Rh5InGa4 (P4/mmm)
functional: r2SCAN
rms electron velocity at the Fermi level: 6.96 10⁵ m/s
plasma energy along the a direction: 4.86 eV
plasma energy along the b direction: 4.86 eV
ω_p,c: 4.62 eV